double perovskite MoNiBa$_2$O$_6$ by r²SCAN+U → r2SCAN+U BTE phonon MFP at 50% thermal conductivity accumulation at 300 K 32.1 nm, four-phonon contribution to the total scattering rate of heat-carrying phonons at 300 K (BTE, r2SCAN+U) 7.0 %
YAlCO [R-3m] by rev-vdW-DF2 → theoretical density 4.50 g cm⁻³, formation energy with respect to competing phases 216 meV atom⁻¹
BaSiP$_2$ [I$\bar{4}$2d, #122] by r2SCAN meta-GGA → bulk modulus 58 GPa
In$_3$CuAs$_2$Se$_2$ [P$\bar{4}$m2, #115] by r²SCAN+rVV10 → G-modulus 25 GPa, modulus of elasticity 67 GPa
dimolybdenum carbide [P$\bar{3}$1m, #162] by r2SCAN meta-GGA → mean atomic volume 12 Å³ per atom
Sc$_4$GeTe$_3$ [Cmmm, #65] by r2SCAN meta-GGA → mean atomic volume 24 Å³ per atom
barium hexagallate [P6$_3$/mmc, #194] by G0W0@r²SCAN, before the exciton → theoretical QP gap E$_g$ (G₀W₀, no e–h interaction) 4.92 eV
manganese orthoborate [Pnnm, #58] by Boltzmann equation in r²SCAN+U → wave-like tunneling fraction of the lattice thermal conductivity at 300 K from the Boltzmann transport equation with r2SCAN+U 11.12 %, r2SCAN+U BTE mode-averaged phonon linewidth normalized by frequency at 300 K 2.79 %
Pb3O4 [Pbam] by HSE06, with r²SCAN's spin-orbit correction → theoretical energy gap of the photodiode's absorbing layer 1.82 eV
V$_2$Ho$_2$C$_3$ [C2/m, #12] by Meep, on r²SCAN → contrast of the reticle's dense line/space pattern 95.3 %, best focus (BF) difference between two pitches on the photomask 7.2 nm
NiBiSe (211) surface [P2$_1$3, #198], non-spin-polarized by r²SCAN+rVV10 → surface energy per unit area 0.8 J/m²
Rh$_4$KSb$_{12}$ [Im$\bar{3}$, #204] by r2SCAN meta-GGA → net magnetization 0.0 Bohr magnetons per atom